First-principles data

At the HSE06@PBE level, La2PbHfO6 (R-3) (at 6 GPa) shows a calculated lowest direct bandgap of 3.504 eV. According to DFT-PBE, GeO16SiZr6 (C2) (at the lattice parameters of Zr6TiGeO16) has a calculated lowest direct bandgap of 4.040 eV. At the PBE0@PBE level, LiBiO3 (R-3c) shows a calculated lowest direct bandgap of 2.197 eV. Measurements on LiBiO3 (Pccn) find an optical gap of 1.7 eV (diffuse reflectance). At the HSE06@PBE level, CdHgS2 (P3m1) shows a calculated lowest direct bandgap of 1.020 eV.